First-principles data

tetragonal FeCd4OSe4(100) (I-4, tetragonal), 18.1 Å thick film by DFT-PBEsol -> specific surface energy 0.60 J m⁻²
LuNi (Pnma), (010) surface, 8.0 Å film by MACE-MPA-0 (machine-learned potential) -> specific surface energy 1.18 J m⁻²
orthorhombic Mn3Si(001) (Pmmn, orthorhombic), 4.2 Å thick film by DFT-PBEsol (remark: doubtful: the cells may differ in a second way, such as a distortion that only some of them made, so their differences needn't come from the stated change) -> specific surface energy 2.34 J m⁻²
tetragonal CaSr4Ba(110) (P4/mmm, tetragonal), 10.0 Å thick film by DFT-HSE06 (remark: doubtful: it includes the strain energy of another functional's geometry) -> specific surface energy 0.36 J m⁻²